Crystal & Symmetry & System & Method & Remark & Result \\
\hline
HfNbC$_{2}$ & P4/mmm & - & GGA-PBEsol & - & electrical resistivity at 300 K 18.6 μΩ cm \\
lonsdaleite Si & - & +0.75% shear strain between [1-100] and [11-20] & modified Tersoff (force field) & - & elastic strain energy 0.230 meV per atom; σ$_{shear}$ 0.491 GPa \\
fluorite-type LaH$_{2}$ & Fm$\bar{3}$m & +3% biaxial strain in the (001) plane & r²SCAN & without LO-TO splitting & highest optical phonon frequency at Γ 936 cm-1 \\
NbSiAs & P4/nmm & +1% biaxial strain in the (001) plane & GGA-PBEsol & - & strain perpendicular to the (001) plane -0.527 % \\